## β-Si3N4(0001) with 6.0 NH2 and 6.0 NH per nm², reaction N-H* + GaMe3 → N-GaMe2* + CH4 (first ligand exchange), 1.50 nm² cell
r²SCAN+rVV10 results
remark: this method missed its lab check on barriers
surface reaction barrier from the adsorbed reactant, E_act: 1.38 eV
relative energy of the transition state (zero = separated reactants): 0.31 eV
reverse activation energy from the adsorbed products: 1.42 eV

## amorphous HfO2 with 6.7 OH per nm², reaction MoCl5 → MoCl4* + Cl* at a full inhibitor layer of 3-hexyne (bound by hexyne + H* → C6H11*; 2.5 per nm²), 1.19 nm² cell
rev-vdW-DF2//r²SCAN+rVV10 results
remark: not checked against measurements; an unconfirmed saddle; includes a rearrangement of the surface; one patch of a glass that a learned potential made; the adsorbed precursor is ionized, so this holds only at about one per cell
ETS − EIS, with the adsorbed state as initial state (IS): 0.97 eV

## stepped Si(001)-(2×1) (rebonded SB steps, otherwise clean), reaction Br* + H* → HBr(g) (recombinative desorption) at two neighbouring rebonded atoms at a step's foot (Si-Br and Si-H), 4.73 nm² cell
rev-vdW-DF2//r²SCAN+rVV10 results
remark: r2SCAN+rVV10 missed its lab check on barriers; a structure isn't fully relaxed; no saddle was found; other bonds change too; the steps were kept buckled, though a level form with spins is lower in some methods
activation energy Ea: 2.90 eV

## α-cristobalite SiO2(101) at a single-silanol coverage of 4.9 groups/nm², etch step (*O)2SiCl2 + HF(g) → (*O)SiCl2F + *OH (HF breaking the Si-O back bond; once the site has reacted with 1 HCl), 1.63 nm² cell
HSE06-D3(BJ)//r²SCAN+rVV10 results
remark: r2SCAN+rVV10 missed its lab check on barriers
E(TS) − E(adsorbed reactants): 1.72 eV
transition state energy ETS referenced to the free reactants: 1.13 eV
backward barrier: 1.06 eV

## SiC (4H polytype, (0001) surface, each top Si singly H-terminated), etch step (*C)3SiF + HF(g) → (*C)2SiF2 + *CH (HF breaking the Si-C back bond), 0.98 nm² cell
rev-vdW-DF2//r²SCAN+rVV10 results
remark: r2SCAN+rVV10 missed its lab check on barriers; on the hexagonally stacked one of this polytype's two terraces
E(TS) − E(adsorbed reactants): 2.52 eV
transition state energy ETS referenced to the free reactants: 2.29 eV
backward barrier: 1.41 eV

## otherwise clean Si(001)-(2×1) with a Ge top layer, reaction BH* → B* + H* (decomposition of an adsorbed fragment; the group's H moves to a surface Ge atom that is three or more bonds from its site) bridging neighbouring atoms of two dimers in one row (Ge and Ge), 2.36 nm² cell
RPBE//r²SCAN+rVV10 results
remark: r2SCAN+rVV10 missed its lab check on barriers; a lower path may exist; a spin crossing wasn't calculated; a state with two lone dangling bonds may have a lower, spin-polarized form; the reference surface relaxed to a lower form; the surface rearranged as it relaxed
activation energy Ea: 2.44 eV

## Ir(111) surface, no adsorbates or surface termination groups, reaction OMe* + H* → MeOH (ligand's removal by adsorbed hydrogen; following MeOH → OMe* + H*), 1.02 nm² cell
r²SCAN+rVV10 results
remark: not checked against measurements
activation barrier relative to the start of the reaction pathway: 0.50 eV
reverse activation energy from the adsorbed products: 0.80 eV
max(Ej − Ei) over all states i and later states j of the reaction path, including the desorbed state: 0.84 eV

## bare (0001) face of ruthenium, reaction Ta(NtBu)(NMe2)3 → C10H26N4Ta* + H* (by C-H scission; Ta(NtBu)(NMe2)3 = (tert-butylimido)tris(dimethylamido)tantalum), 1.01 nm² cell
RPBE//r²SCAN+rVV10 results
remark: r2SCAN+rVV10 missed its lab check on barriers; crowded by its periodic images
ETS − EIS, with the adsorbed state as initial state (IS): 0.55 eV
ΔETS (vs. separated reactants): 1.32 eV